## Bi$_{3}$AlO$_{6}$ [#146]
rSCAN results
theoretical E$_{g}$^dir: 2.799 eV

## LuF$_{3}$ [#164]
GW (G₀W₀@PBE) results
remark: doubtful
theoretical E$_{g}$^dir: 7.683 eV